| Compound | Space group | System | Method | Remark | Result |
|---|---|---|---|---|---|
| Ti5TaCo6 | Cmmm | (010) surface, 18.8 Å film | EAM (force field) | - | surface energy per unit area 1.6 J m⁻² |
| Ti5Mo3C2N2 | C2 | neutral Mo vacancy (next to 1 C and 2 N), 36-atom cell | DFT-r2SCAN | - | average outward displacement of the defect's nearest neighbors 0.026 angstrom; largest host-atom relaxation distance 0.155 angstrom |
| BaAg2BSe4(100) slab | No. 121 | slab thickness = 13.6 Å | DFT-HSE06 | doubtful: it includes the strain energy of another functional's geometry | surface energy per unit area 0.4 J m⁻² |
| K2NaMnCl6 (potassium sodium manganese chloride) | No. 87 | Cs_K defect, 1 out of 6 | DFT-r2SCAN | - | cell parameter a 6.952 angstrom; length of lattice vector c 10.72 angstrom; mean distance between the dopant and its 8 nearest neighbours 3.458 angstrom; lattice volume change on a per-atom basis 2.033 % |